| crystal | space group | system | theory | result |
|---|---|---|---|---|
| OSSn | P2₁3 | - | DFT-PBEsol | lattice constant a 5.728 Å |
| CuAu-I ordered InGaAs2 | P-4m2 | Zn substituting for In, 1 in 8 | DFT-PBEsol | lattice constant a 4.125 Å; lattice constant c 5.882 Å; mean distance from the doped site to its 4 nearest neighbours 2.439 Å; change in volume per atom -1.798 % |
| Ge3C | R3m | Sb substituting for Ge (next to 3 C), 1 in 21 | DFT (LDA) | lattice constant a 3.616 Å; lattice constant c 17.98 Å; mean distance from the doped site to its 3 nearest neighbours 2.476 Å; change in volume per atom 2.044 % |
| NbWMo | P3m1 | Ag substituting for Mo, 25% Ag | DFT-r2SCAN | lattice constant a 4.531 Å; lattice constant c 2.787 Å; mean distance from the doped site to its 8 nearest neighbours 2.815 Å; change in volume per atom 0.922 % |
| Cd2Zn3S4Te | R3m | - | DFT-PBE | lattice constant a 4.056 Å; lattice constant c 50.95 Å; density 4.646 g/cm³; mean distance to the nearest neighbour 2.448 Å; shortest distance between two atoms 2.350 Å |
| Ag₆AlBi | Pmm2 | - | DFT-PBE | lattice constant a 4.707 Å; lattice constant b 6.519 Å; lattice constant c 5.027 Å |
| tungsten ditelluride (WTe₂) | - | two-dimensional (2D) nanosheet, in-plane strain εxx = εyy = +2% | DFT-PBEsol | lattice constant a 3.565 Å; height between the outermost atoms 3.560 Å |
| InSSe₂Y | R3m | - | PBE+D3(BJ) | lattice constant a 4.000 Å; lattice constant c 27.64 Å; density 5.121 g/cm³; mean distance to the nearest neighbour 2.707 Å; mean spacing of the layers 9.212 Å |
| BAl3As4 | Amm2 | Ge substituting for B, 1 in 4 | DFT-PBEsol | lattice constant a 3.918 Å; lattice constant b 7.813 Å; lattice constant c 11.06 Å; mean distance from the doped site to its 4 nearest neighbours 2.578 Å; change in volume per atom 3.146 % |
| Al₂Ga₃InSb₆ | P31m | Pb_Ga, 1 out of 9 | DFT-PBEsol | lattice constant a 7.631 Å; lattice constant c 7.217 Å; mean distance from the doped site to its 4 nearest neighbours 2.926 Å; change in volume per atom 1.950 % |
| BCV₂ | - | slab model of the (110) surface, ~8 Å thick ({100} of the parent cubic lattice) | DFT-PBE | lattice constant a 4.211 Å; lattice constant b 4.229 Å; mean distance to the nearest neighbour 2.045 Å; height between the outermost atoms 6.576 Å |
| GeMoSi | I4mm | - | DFT-PBEsol | lattice constant a 3.244 Å; lattice constant c 8.005 Å |